Computed values

Ti2MgC in R-3m, No. 166, (11-20) slab, 7.7 Å film / HSE06 / work function 3.40 eV
Ru3VSi2 in P4/mmm, No. 123, (110) slab, 6.2 Å film / HSE06 (remark: doubtful) / work function 4.68 eV
Sc2SiTe in R-3m, No. 166, (10-10) slab, 5.7 Å film / r²SCAN+SOC / work function 3.34 eV
SnInAu in F-43m, No. 216, (110) slab, 9.3 Å film / HSEsol+SOC (remark: doubtful) / work function 4.40 eV